Calculated properties

Dissolved La in RuSi [Pm-3m] (rich limits set by the pure elements or spontaneous vacancies, ignoring other compounds) was studied in PBEsol on r2SCAN geometries (remark: the same calculation in r2SCAN missed its lab check; this route is in doubt), where its activation energy for Ru-vacancy-mediated diffusion at equilibrium under Ru-rich conditions, referenced to the most stable site equals 6.93 eV and its equilibrium activation energy for diffusion by the Ru vacancy mechanism, relative to its most stable site (Si-rich limit) equals 4.17 eV.
Within RPBE on r2SCAN geometries, dissolved Sn in RuTi [Pm-3m] (rich limits set by the pure elements or spontaneous vacancies, ignoring other compounds) (remark: the same calculation in r2SCAN missed its lab check; this route is in doubt) is found to have an activation energy for Ru-vacancy-mediated diffusion at equilibrium under Ru-rich conditions, referenced to the most stable site of 8.79 eV, an equilibrium activation energy for diffusion by the Ti vacancy mechanism, relative to its most stable site (Ru-rich limit) of 4.29 eV, an equilibrium activation energy for diffusion by the Ru vacancy mechanism, relative to its most stable site (Ti-rich limit) of 4.79 eV and an activation energy for Ti-vacancy-mediated diffusion at equilibrium under Ti-rich conditions, referenced to the most stable site of 6.22 eV.